Simulation summary

According to r²SCAN, triclinic Zn2GeN2 (P1, no. 1) (NM calculation) has an average volume per atom of 12.3 Å3/atom. According to r²SCAN+rVV10, monoclinic GeSeS (P21/c, no. 14) has an average volume per atom of 27.1 Å3/atom. At the r²SCAN+rVV10 level, triclinic Be3Bi2P4 (P1, no. 1) shows an average volume per atom of 20.0 Å3/atom. At the HSE06 level, triclinic Sc3Zr3Si2P4S24Cl (P1, no. 1) shows a theoretical lowest direct bandgap of 2.53 eV.